With r2SCAN on HSE06 geometries, we obtain for a Cu-for-Zn substitution next to a N-for-O substitution in zinc oxide (ZnO) (charge 0, spin 1, about C1 symmetry, nucleus: O with 3 Zn at 1.96 to 1.97 Å and 1 Cu at 2.02 Å, 2.02 Å from the atom with the most spin, mean of 2 alike) an oxygen-17 quadrupole coupling constant (QCC) of -0.62 MHz and a net unpaired spin inside the atomic Voronoi polyhedron of 0.071 electrons.
With r2SCAN, we obtain for a Zn atom (bonded to 4 O; 2.72 Å from the defect) at an O vacancy holding one H (charge -1; as H on metal; the missing O was bonded to 3 In; nearest metals In at 1.4 Å, In at 2.1 Å, In at 2.3 Å, Zn at 2.9 Å and Zn at 3.3 Å) in amorphous indium gallium zinc oxide with an atomic ratio of In:Ga:Zn = 4:2:3 (remark: not checked against measurements; a learned potential made the glass; it may ionize in a larger cell; metals trap two of the electrons, and in HSE06 such forms are almost never as stable as charge +1; without the cell's charged background, about 0.2 eV higher per unit of positive charge; with the core hole its sign may differ) a ΔEB(Zn 1s, initial state) with respect to the pristine-film Zn average of 0.02 eV and an initial-state chemical shift of the Zn 1s XPS binding energy from the same atom's defect-free value of 0.13 eV.
With rev-vdW-DF2, we obtain for rock-salt zirconium nitride [Fm-3m, No. 225] a closest N–N separation of 3.238 Å, a d_min(N-Zr) of 2.290 Å and a closest Zr–Zr separation of 3.238 Å.
With transition-state theory on r2SCAN-D4//PBE0-D3(BJ), we obtain for the gas-phase reaction Bi(NiPr2)3 → BiH(NiPr2)2 + iPrN=CMe2 (remark: not checked against measurements) a log10 k∞ (s⁻¹) at 200 °C of -4.0, a log10 k∞ (s⁻¹) at 300 °C of -1.0 and a log10 k∞ (s⁻¹) at 400 °C of 1.1.
With detailed balance with unit sticking on rev-vdW-DF2, we obtain for SiClI3 adsorbed on Si-terminated ZrSi2(021) (axes c < a < b) (remark: this method missed its lab check on binding energies; some starts fell apart, so it may be short-lived) a log10(k_des/s⁻¹) at 200 °C of 7.4, a log10(k_des/s⁻¹) at 300 °C of 8.9 and a log10(k_des/s⁻¹) at 400 °C of 9.9.
Calculations on the gas-phase dissociative ionization e⁻ + SiCl2(NMe2)2 → SiCl2(NMe2)⁺ + NMe2 + 2 e⁻ with PBE0-D3(BJ)//ωB97X-D3(BJ) (remark: not checked against measurements) yield a thermochemical threshold at 0 K of 10.69 eV.
Calculations on a Ga atom (neighbours O at 1.90, 1.94, 2.02 and 2.15 Å; H at 1.56 Å; nearest metal Ga at 2.95 Å; 1.56 Å from the defect) at an O vacancy holding one H (charge -1; as H on metal; the missing O was bonded to 2 Ga and 1 Zn; nearest metals Ga at 1.9 Å, Zn at 2.5 Å, Ga at 2.9 Å, Ga at 3.1 Å and In at 3.6 Å) in InGaZnO4 in the amorphous phase with LAK ΔSCF on r2SCAN geometries (remark: not checked against measurements; a learned potential made the glass; metals trap two of the electrons, and in HSE06 such forms are almost never as stable as charge +1; includes a lasting rearrangement of the glass; without the cell's charged background, about 0.2 eV higher per unit of positive charge) yield a core-electron binding energy shift ΔCEBE of Ga 2p from the Ga mean in the defect-free film of -0.17 eV.
With harmonic transition-state theory on r2SCAN+rVV10//rev-vdW-DF2, we obtain for AlH2* + NiCl2* -> AlH2Cl* + NiCl* on Al/Ni-terminated NiAl (110) (remark: the same calculation in rev-vdW-DF2 missed its lab check on barriers; the saddle is only one stage's, and another may be higher; DFT didn't follow the whole path) a base-10 logarithm of the per-site forward rate constant in s⁻¹ at 200 °C and unit coverages of 10.8, a base-10 logarithm of the per-site forward rate constant in s⁻¹ at 300 °C and unit coverages of 11.1, a base-10 logarithm of the per-site forward rate constant in s⁻¹ at 400 °C and unit coverages of 11.3 and a lg(k_rev/s⁻¹) at 300 °C, site-normalised, unit coverages of 8.5.
Calculations on the 10 non-hydroxyl O atoms (those within 4 Å of the defect) at interstitial H (charge -1; as a hydroxyl; nearest metals In at 2.6 Å, In at 2.7 Å, In at 3.0 Å, In at 3.2 Å and In at 3.2 Å) in In2O3 in the amorphous phase with r2SCAN (remark: not checked against measurements; a learned potential made the glass; it may ionize in a larger cell; metals trap two of the electrons, and in HSE06 such forms are almost never as stable as charge +1; includes a lasting rearrangement of the glass; without the cell's charged background, about 0.2 eV higher per unit of positive charge) yield an average initial-state O 1s BE shift vs. the same atoms in the defect-free cell of 0.08 eV.
Calculations on CHCHCHCHCHCHCCH on Cu(111) with optB88-vdW//rev-vdW-DF2 (remark: the same calculation in rev-vdW-DF2 missed its lab check) yield an E_f (vs. CH4(g), H2(g)) of 10.72 eV.
With ωB97M-V//ωB97X-D3(BJ), we obtain for the gas-phase dissociation ZrCpBr⁻ → ZrBr + Cp⁻ (remark: not checked against measurements; a ground state's spin is unsure) a dissociation energy at 0 K of 3.97 eV.
With rev-vdW-DF2, we obtain for cleavage of SiF3CH3* into CH3* and SiF3* on δ-Ni2Si(100) terminated by Ni (axis convention b < a < c) a C-Si separation at the saddle point for the dissociating bond of 2.05 Å, a TS imaginary mode frequency with a frozen slab (absolute value) of 116 cm^-1, a Q_ads^TS (Bader, net) of -0.20 e and a zero-point energy correction to the forward activation energy of -0.03 eV.